the second transition state for Ga–P bond cleavage in Ga(OH)₂(H₂O)-PH₂ (GaP cluster model) by HF in aqueous solution (2 further explicit waters, etchant at 1 mol/L, a path on which the metal first binds the new group; at this point: H transfer) was studied in B3LYP-D4/C-PCM, where its Ga–P_LG distance (LG: leaving group) equals 2.358 Å and its magnitude of the imaginary wavenumber equals 1153 cm-1.